## orthorhombic GeS, +3% shear, axes [010] and [100]
r2SCAN+rVV10 results
avg. NN distance rNN: 2.423 Å
minimum first-shell coordination distance d_min of S: 2.423 Å
longest S–X distance (X = first-shell neighbor): 2.437 Å

## Sc8Zr2ZnHg (I4/mmm), +2% uniaxial strain along [110], other dimensions held
DFT-r2SCAN results
avg. NN distance rNN: 3.091 Å
minimum first-shell coordination distance d_min of Zn: 2.971 Å
longest Zn–X distance (X = first-shell neighbor): 3.311 Å

## CaAg2Sn3 (P6/mmm, no. 191), lattice parameters set to BaAg2Sn3 values
DFT-PBEsol results
avg. NN distance rNN: 3.026 Å
mean Ca-site bond distance (CN = 18): 3.814 Å

## MgBeGe2As4 (I-4, no. 82), lattice parameters set to MgBeGe2P4 values
DFT-r2SCAN results
avg. NN distance rNN: 2.267 Å
mean As-site bond distance (CN = 4): 2.344 Å

## AgMn2GaTe4 (I-42m, no. 121), lattice parameters set to AgMn2InTe4 values
DFT-HSE06 results
avg. NN distance rNN: 2.730 Å
mean Ga-site bond distance (CN = 4): 2.672 Å

## Mg2CdHgZnSe5 (Cm, no. 8), lattice parameters set to Mg2CdHgZnS5 values
DFT-PBEsol results
avg. NN distance rNN: 2.416 Å
mean Se-site bond distance (CN = 4): 2.457 Å

## PbMgSSe (P-4m2, no. 115), lattice parameters set to CdMgSSe values
DFT-r2SCAN results
avg. NN distance rNN: 2.467 Å
mean Pb-site bond distance (CN = 4): 2.748 Å

## Ge3S2Se2Te2 (P3m1, no. 156), lattice parameters set to Sn3S2Se2Te2 values
r2SCAN+rVV10 results
avg. NN distance rNN: 2.656 Å
mean Ge-site bond distance (CN = 6): 2.683 Å

## LiFeF6 (R-3, no. 148), lattice parameters set to LiOsF6 values
DFT-HSE06 results
avg. NN distance rNN: 1.789 Å
mean Fe-site bond distance (CN = 6): 1.742 Å

## TiPtS2Te2 (P3m1, no. 156), lattice parameters set to SnPtS2Te2 values
rVV10 results
avg. NN distance rNN: 2.651 Å
mean Ti-site bond distance (CN = 6): 2.581 Å

## ZnTl2 (I4/mcm, no. 140), lattice parameters set to ZnIn2 values
DFT-PBEsol results
avg. NN distance rNN: 2.867 Å
mean Tl-site bond distance (CN = 15): 3.333 Å

## NaCa2SbO (P4/mmm, no. 123), lattice parameters set to NaCa2AsO values
DFT-r2SCAN results
avg. NN distance rNN: 2.469 Å
mean Sb-site bond distance (CN = 12): 3.253 Å

## RbAg2AuS2 (C2/m, no. 12), +1.6% biaxial strain in (010), no Poisson relaxation
DFT-r2SCAN results
avg. NN distance rNN: 2.568 Å
minimum first-shell coordination distance d_min of Rb: 3.599 Å
longest Rb–X distance (X = first-shell neighbor): 4.224 Å

## BaSO3 (P21/m, no. 11), lattice parameters set to BaSeO3 values
DFT-r2SCAN results
avg. NN distance rNN: 1.794 Å
mean S-site bond distance (CN = 3): 1.538 Å

## V2Ga (I4/mmm, no. 139), lattice parameters set to V2Al values
DFT-r2SCAN results
avg. NN distance rNN: 2.572 Å
mean Ga-site bond distance (CN = 14): 2.830 Å

## rutile VO2, +1.5% biaxial strain in (110), no Poisson relaxation
DFT-r2SCAN results
avg. NN distance rNN: 1.922 Å
minimum first-shell coordination distance d_min of O: 1.917 Å
longest O–X distance (X = first-shell neighbor): 1.974 Å

## Tl2ZrCl4IBr (Cm), +4.5% biaxial strain in the (001) plane, other dimensions held
DFT-r2SCAN results
avg. NN distance rNN: 2.736 Å
minimum first-shell coordination distance d_min of Cl: 2.471 Å
longest Cl–X distance (X = first-shell neighbor): 2.477 Å

## Pd3Nb2O8 (P-1, no. 2), lattice parameters set to Cu3Nb2O8 values
DFT-r2SCAN results
avg. NN distance rNN: 1.910 Å
mean Pd-site bond distance (CN = 4): 1.990 Å

## Cu2HgTiSSe3 (Cm), +3% shear strain between [001] and [010]
DFT-r2SCAN results
avg. NN distance rNN: 2.369 Å
minimum first-shell coordination distance d_min of S: 2.261 Å
longest S–X distance (X = first-shell neighbor): 2.605 Å

## SiBiSe3 (P-31m, no. 162), lattice parameters set to SiBiTe3 values
HSE06+D3 results
avg. NN distance rNN: 2.461 Å
first-shell ⟨d⟩ at the Se site: 2.324 Å

## Mo2WRu3Ni6 (C2/m, no. 12), -3.6% biaxial strain in (001), no Poisson relaxation
DFT-r2SCAN results
avg. NN distance rNN: 2.474 Å
minimum first-shell coordination distance d_min of Ru: 2.475 Å
longest Ru–X distance (X = first-shell neighbor): 2.591 Å

## Hf3Ru2Pt (P4/mmm), on the lattice of Hf3Ru2Ni
DFT-r2SCAN results
avg. NN distance rNN: 2.768 Å
mean Pt-site bond distance (CN = 8): 2.808 Å

## CuAuAgIn (P42/mmc, no. 131), lattice parameters set to PdAuAgIn values
DFT-r2SCAN results
avg. NN distance rNN: 2.892 Å
mean Cu-site bond distance (CN = 12): 2.909 Å

## MgAgSe2O6 (C2/m, no. 12), +2.4% [100] uniaxial strain, lateral dimensions fixed
DFT-r2SCAN results
avg. NN distance rNN: 1.770 Å
minimum first-shell coordination distance d_min of Mg: 2.029 Å
longest Mg–X distance (X = first-shell neighbor): 2.155 Å

## tetragonal WO3 (P4/ncc), +2% biaxial strain in the (001) plane, other dimensions held
DFT-r2SCAN results
avg. NN distance rNN: 1.821 Å
longest O–X distance (X = first-shell neighbor): 1.902 Å

## Ru5Cu (P-62m), on the lattice of Ru5Pt
DFT-r2SCAN results
avg. NN distance rNN: 2.645 Å
mean Cu-site bond distance (CN = 12): 2.675 Å

## TaTiZnGa (I-4m2, no. 119), lattice parameters set to ZrTiZnGa values
DFT-r2SCAN results
avg. NN distance rNN: 2.849 Å
mean Ta-site bond distance (CN = 12): 2.884 Å

## ZrSi2C3 (Imm2, no. 44), lattice parameters set to TiSi2C3 values
DFT-r2SCAN results
avg. NN distance rNN: 1.883 Å
mean Zr-site bond distance (CN = 4): 2.143 Å

## Cu6InSn (P-6m2, no. 187), lattice parameters set to Ni6InSn values
DFT-r2SCAN results
avg. NN distance rNN: 2.533 Å
mean Cu-site bond distance (CN = 12): 2.603 Å

## Ag2GeTe3 (Imm2, no. 44), lattice parameters set to Ag2SiTe3 values
DFT-r2SCAN results
avg. NN distance rNN: 2.645 Å
mean Ge-site bond distance (CN = 4): 2.638 Å

## Ta2NbCN2 (Pm, no. 6), +3% shear, axes [100] and [010]
DFT-r2SCAN results
avg. NN distance rNN: 2.079 Å
minimum first-shell coordination distance d_min of Ta: 2.030 Å
longest Ta–X distance (X = first-shell neighbor): 2.202 Å

## HgIn4As4S (R3m, no. 160), lattice parameters set to HgIn4P4S values
DFT-r2SCAN results
avg. NN distance rNN: 2.528 Å
mean As-site bond distance (CN = 4): 2.561 Å